We ran harmonic transition-state theory on RPBE//rev-vdW-DF2 on the dissociation of adsorbed Ta(NH$_2$)F$_4$ to adsorbed TaF$_4$ and NH$_2$ on N-terminated ε-TaN(10$\bar{1}$1) (remark: an earlier saddle may be higher) and found that its log10 of the forward rate constant in s⁻¹ (200 °C) is 6.1, its log10 of the forward rate constant in s⁻¹ (300 °C) is 7.4, its log10 of the forward rate constant in s⁻¹ (400 °C) is 8.4 and its log10 of the backward rate constant in s⁻¹ (300 °C, per site at unit coverages) is 2.5.
When the reaction CH2C(O)CHCCHCH* → CH2C(O)CHCCHC* + H* on Rh(111) is calculated with harmonic transition-state theory on optB88-vdW//rev-vdW-DF2 (remark: the same calculation in rev-vdW-DF2 missed its lab check on barriers), the log10 of the forward rate constant in s⁻¹ (200 °C) is 7.8, the log10 of the forward rate constant in s⁻¹ (300 °C) is 8.7, the log10 of the forward rate constant in s⁻¹ (400 °C) is 9.4 and the log10 of the backward rate constant in s⁻¹ (300 °C, per site at unit coverages) is 8.8.
When the reaction W(Cp)* → W(cyclo[CCHCHCHCH])* + H* on W(110) is calculated with harmonic transition-state theory on optB88-vdW//rev-vdW-DF2 (remark: the same calculation in rev-vdW-DF2 missed its lab check on barriers), the log10 of the forward rate constant in s⁻¹ (200 °C) is 6.0, the log10 of the forward rate constant in s⁻¹ (300 °C) is 7.1, the log10 of the forward rate constant in s⁻¹ (400 °C) is 7.9 and the log10 of the backward rate constant in s⁻¹ (300 °C, per site at unit coverages) is 4.7.
When the reaction SiH3N(CH3)2* → SiH2N(CH3)2* + H* on Ni/Si-terminated NiSi(111) is calculated with harmonic transition-state theory on RPBE//rev-vdW-DF2 (remark: the saddle has no imaginary mode on a rigid slab; it probably has a faster way to split; the saddle is mainly another motion than the bond's breaking), the log10 of the forward rate constant in s⁻¹ (200 °C) is 11.1, the log10 of the forward rate constant in s⁻¹ (300 °C) is 11.3, the log10 of the forward rate constant in s⁻¹ (400 °C) is 11.4, the log10 of the backward rate constant in s⁻¹ (300 °C, per site at unit coverages) is 1.4 and the log10 of the reaction probability per collision from the gas (300 °C) is -6.8.
When the reaction Ir(PF3)3* → Ir(PF3)2* + PF3* on Al/Ir-terminated IrAl(110) is calculated with harmonic transition-state theory on rev-vdW-DF2 (remark: this method missed its lab check on barriers; a lower path, on which other bonds change too, may exist), the log10 of the forward rate constant in s⁻¹ (200 °C) is 6.2, the log10 of the forward rate constant in s⁻¹ (300 °C) is 7.5, the log10 of the forward rate constant in s⁻¹ (400 °C) is 8.5 and the log10 of the backward rate constant in s⁻¹ (300 °C, per site at unit coverages) is -1.1.
When surface decomposition of SiI$_2$N(CH$_3$)$_2$* to SiIN(CH$_3$)$_2$* + I* on the Si termination of tetragonal-phase WSi$_2$(112) is calculated with harmonic transition-state theory on optB88-vdW//rev-vdW-DF2 (remark: the same calculation in rev-vdW-DF2 missed its lab check on barriers), the log10 of the forward rate constant in s⁻¹ (200 °C) is 11.9, the log10 of the forward rate constant in s⁻¹ (300 °C) is 12.0, the log10 of the forward rate constant in s⁻¹ (400 °C) is 12.1 and the log10 of the backward rate constant in s⁻¹ (300 °C, per site at unit coverages) is 9.4.
When cyclo[C(CCH)CHCH(O)CHCHCH](ads) + O(ads) → cyclo[C(CC)CHCH(O)CHCHCH](ads) + OH(ads) on Mo(111) is calculated with harmonic transition-state theory on rev-vdW-DF2 (remark: this method missed its lab check on barriers), the log10 of the forward rate constant in s⁻¹ (200 °C, per site at unit coverages) is 2.7, the log10 of the forward rate constant in s⁻¹ (300 °C, per site at unit coverages) is 4.5, the log10 of the forward rate constant in s⁻¹ (400 °C, per site at unit coverages) is 5.8 and the log10 of the backward rate constant in s⁻¹ (300 °C, per site at unit coverages) is 4.7.
When the reaction Ru(acac)3* + H* → Ru(acac)2* + Hacac* on Ru(0001) (Hacac: acetylacetone (enol), acac: acetylacetonate) is calculated with harmonic transition-state theory on rev-vdW-DF2 (remark: this method missed its lab check on barriers; an adsorbed state has a lower form, perhaps behind a barrier; only an estimate, as no saddle converged), the log10 of the forward rate constant in s⁻¹ (200 °C, per site at unit coverages) is 2.9, the log10 of the forward rate constant in s⁻¹ (300 °C, per site at unit coverages) is 4.7 and the log10 of the forward rate constant in s⁻¹ (400 °C, per site at unit coverages) is 6.0.
We ran harmonic transition-state theory on r²SCAN+rVV10//rev-vdW-DF2 on the reaction C2H6* → C2H5* + H* on Co/Si-terminated CoSi(100) (remark: the same calculation in rev-vdW-DF2 missed its lab check on barriers; the slab's lower magnetic state isn't used) and found that its log10 of the forward rate constant in s⁻¹ (200 °C) is 5.7, its log10 of the forward rate constant in s⁻¹ (300 °C) is 6.8, its log10 of the forward rate constant in s⁻¹ (400 °C) is 7.6, its log10 of the backward rate constant in s⁻¹ (300 °C, per site at unit coverages) is 8.3 and its log10 of the reaction probability per collision from the gas (300 °C) is -4.1.
We ran harmonic transition-state theory on rev-vdW-DF2 on the reaction Mo(N(CH3)2)(NH3)* → Mo(HN(CH3)2)(NH2)* on Mo/N-terminated β-Mo2N(001) (remark: this method missed its lab check on barriers) and found that its log10 of the forward rate constant in s⁻¹ (200 °C) is -0.2, its log10 of the forward rate constant in s⁻¹ (300 °C) is 2.3, its log10 of the forward rate constant in s⁻¹ (400 °C) is 4.1 and its log10 of the backward rate constant in s⁻¹ (300 °C) is 1.5.
We ran harmonic transition-state theory on r²SCAN+rVV10//rev-vdW-DF2 on the reaction Me-amd* → CH3NC(CH3)NCH2* + H* on Ni(111) (Me-amd: N,N'-dimethylacetamidinate) (remark: the same calculation in rev-vdW-DF2 missed its lab check on barriers) and found that its log10 of the forward rate constant in s⁻¹ (200 °C) is 7.8, its log10 of the forward rate constant in s⁻¹ (300 °C) is 8.7, its log10 of the forward rate constant in s⁻¹ (400 °C) is 9.4 and its log10 of the backward rate constant in s⁻¹ (300 °C, per site at unit coverages) is 6.8.
When the reaction CH3CH(CH3)NCCHNC(CH)CH3* → CH3CH(CH3)NCCHNC(C)CH3* + H* on Al/Co-terminated CoAl(110) is calculated with harmonic transition-state theory on RPBE//rev-vdW-DF2 (remark: the program warned about an electronic state), the log10 of the forward rate constant in s⁻¹ (200 °C) is 5.5, the log10 of the forward rate constant in s⁻¹ (300 °C) is 6.8 and the log10 of the forward rate constant in s⁻¹ (400 °C) is 7.8.
When SiH$_2$* → SiH* + H* on the Si-terminated Mo$_3$Si(110) surface is calculated with harmonic transition-state theory on rev-vdW-DF2 (remark: this method missed its lab check on barriers), the log10 of the forward rate constant in s⁻¹ (200 °C) is 10.7, the log10 of the forward rate constant in s⁻¹ (300 °C) is 11.2 and the log10 of the forward rate constant in s⁻¹ (400 °C) is 11.5.
We ran harmonic transition-state theory on RPBE//rev-vdW-DF2 on the dissociation of Al(CH$_3$CH(CH$_2$)CH$_3$)3F* into Al(CH$_3$CH(CH$_2$)CH$_3$)2F* and CH$_3$CH(CH$_2$)CH$_3$* on Al/Rh-terminated RhAl(110) and found that its log10 of the forward rate constant in s⁻¹ (200 °C) is 6.2, its log10 of the forward rate constant in s⁻¹ (300 °C) is 7.5, its log10 of the forward rate constant in s⁻¹ (400 °C) is 8.4 and its log10 of the backward rate constant in s⁻¹ (300 °C, per site at unit coverages) is 1.1.
When acac* + N$_2$H$_4$* → Hacac* + NH$_2$NH* on Ir(211) (Hacac: acetylacetone (enol), acac: acetylacetonate) is calculated with harmonic transition-state theory on optB88-vdW//rev-vdW-DF2 (remark: the same calculation in rev-vdW-DF2 missed its lab check on barriers), the log10 of the forward rate constant in s⁻¹ (200 °C, per site at unit coverages) is 4.1, the log10 of the forward rate constant in s⁻¹ (300 °C, per site at unit coverages) is 5.8, the log10 of the forward rate constant in s⁻¹ (400 °C, per site at unit coverages) is 7.0 and the log10 of the backward rate constant in s⁻¹ (300 °C, per site at unit coverages) is 7.6.
When the elementary step CH$_3$C(O)CHC(O)CHO* + O* → CH$_3$C(O)CHC(O)CO* + OH* on Cu(111) is calculated with harmonic transition-state theory on r²SCAN+rVV10//rev-vdW-DF2 (remark: the same calculation in rev-vdW-DF2 missed its lab check on barriers; the barrier may be too low, as DFT didn't follow the whole path), the log10 of the forward rate constant in s⁻¹ (200 °C, per site at unit coverages) is 1.8, the log10 of the forward rate constant in s⁻¹ (300 °C, per site at unit coverages) is 4.1, the log10 of the forward rate constant in s⁻¹ (400 °C, per site at unit coverages) is 5.7 and the log10 of the backward rate constant in s⁻¹ (300 °C, per site at unit coverages) is 2.8.